hydroxylated m-HfO2(-111) slab with 2.3 singly coordinated and 2.3 bridge-bonded OH groups per nm² of surface, surface Hf atom (bonded to 6 O and H, and to C of the adsorbate; 1.6 Å below the adsorbate-free surface's top heavy atom) beside intact adsorbed ZnEt2, coverage 0.76 per nm² by HSE06 ΔSCF on r²SCAN+rVV10 geometries (remark: its lab check passed, but had no case like this; less sure for a transition metal in a compound) => core-level Hf 4f7/2 binding-energy shift (relative to the substrate's own line) 0.10 eV
silanol-terminated SiO2 (α-cristobalite, (101) face) with 4.9 single ≡Si–OH sites per nm², Hf atom (in C4H15HfN2O3Si; bonded to 3 O and N, and to 2 O of the surface) of the adsorbed product of the step Hf-O-H* + SiH(NMe2)3 → Hf-O-SiH(NMe2)2* + HNMe2 (earlier: HfCl4 binds at O-H and loses Cl as HCl, then H2O replaces the grafted group's Cl with OH, releasing HCl (three times)), coverage 0.61 per nm² by r²SCAN ΔSCF on r²SCAN+rVV10 geometries (remark: not checked against measurements; the product may have lower forms; less sure for a transition metal in a compound) => core-level Hf 4f7/2 binding-energy shift (relative to Hf bonded to 4 Cl in gaseous HfCl4) -1.70 eV, initial-state part of the Hf 4f7/2 shift (relative to Hf bonded to 4 Cl in gaseous HfCl4) -1.33 eV, final-state (screening) part of the Hf 4f7/2 shift (relative to Hf bonded to 4 Cl in gaseous HfCl4) -0.37 eV